| compound | symmetry | method | remark | E_mix (ref. Zr₃Ti₃GeSi₂ and Zr₃Hf₃GeSi₂, both P6̄2m) [meV/atom] |
|---|---|---|---|---|
| orthorhombic Zr₃HfTi₂GeSi₂ | #38 | MS-B86bl | doubtful: it includes the strain energy of another functional's geometry | 5.457 |